r2SCAN+rVV10 run on ThCr2Si2-type SrPd2Sb2 in I4/mmm, #139, (105) slab finished: surface formation energy = 0.78 J/m^2
the study of doping limits (r2SCAN+rVV10, against HSE06's band edges) run on Cu2CdGeS4 in I-42m, #121 finished: n-type doping limit below the conduction band minimum = 0.593 eV, Fermi-level limit for hole doping, measured upward from the top of the valence band = 0.14 eV
DFT (r2SCAN) run on full-Heusler LiPd2Ge, (221) slab finished: surface formation energy = 0.99 J/m^2
DFT (r2SCAN) run on Fe4Ni in Fmmm, #69 finished: shear modulus μ = 55 GPa, E-modulus = 149 GPa
r2SCAN+rVV10 run on RbGe3As3 in Pnma, #62 finished: mass per unit volume = 4.80 g/cm^3, E_hull (compound itself excluded from the hull) = -10 meV per atom, E_coh = 3.43 eV/atom
r2SCAN+rVV10 run on SbS in P21/c, (11-2) surface finished: surface formation energy = 0.21 J/m^2
DFT (r2SCAN) run on HfNb4C4 in I4/m, #87 finished: formation energy = -0.72 eV/atom
DFT (r2SCAN) run on Th6Mn23-type Zr6Fe23, (110) slab finished: surface formation energy = 2.39 J/m^2
r2SCAN+rVV10 run on BaSiP2 in C2/c, #15 finished: atomic volume = 24.8 Å³ per atom
rev-vdW-DF2 run on InSnCl3 in R-3, #148 finished: mass per unit volume = 3.65 g/cm^3, E_hull (compound itself excluded from the hull) = 31 meV per atom
DFT (r2SCAN) run on inverse spinel MgGa2O4 in Imma, #74 finished: atomic volume = 10.1 Å³ per atom
r2SCAN+U run on Sr16BiSc7W8O48 in P-1, #2 finished: atomic volume = 13.2 Å³ per atom